{"formula": "densified glassy SiO2", "case": "one triplet O2 molecule, bottleneck of the migration path in one cell (ring of 10 Si, 10 O), centred 1.98 Å from the nearest unperturbed host atom, with a shortest contact of 2.37 Å between O and O", "xc": "r2SCAN+rVV10", "remark": "the glass is a bond-switching model; the search can miss sites where the gas takes an electron or reacts", "site-to-site jump distance across the barrier [Å]": 5.2, "largest net host-atom displacement for the hop across the barrier [Å]": 0.2, "diffusion barrier of that individual hop from its less stable site, with coarser settings [eV]": 1.04, "energy barrier for that single jump from its lower-energy side at coarser settings [eV]": 1.62}